[PBE0-D3(BJ)//ωB97X-D3(BJ)] the gas-phase ion-pair formation e⁻ + IrO2H2 → Ir(O)H2⁺ + O⁻ + e⁻ (remark: not checked against measurements): Eth (thermochemical, 0 K) = 12.41 eV
[CCSD(T)//ωB97X-D3(BJ)] gas-phase dissociative electron attachment e⁻ + Et2O → CH3CH2OCH2CH2 + H⁻, parent molecule: diethyl ether (remark: not checked against measurements): Eth (thermochemical, 0 K) = 3.61 eV
[ωB97M-V//ωB97X-D3(BJ)] gas-phase dissociative ionization e⁻ + MoO(acac) → MoO + acac⁺ (rearranged) + 2 e⁻, acac: acetylacetonato (remark: not checked against measurements; a ground state's spin is unsure): Eth (thermochemical, 0 K) = 13.38 eV
[PBE0-D3(BJ)//ωB97X-D3(BJ)] the gas-phase dissociative ionization e⁻ + TeH(SiH3) → Te(SiH3) + H⁺ + 2 e⁻ (remark: not checked against measurements): Eth (thermochemical, 0 K) = 16.29 eV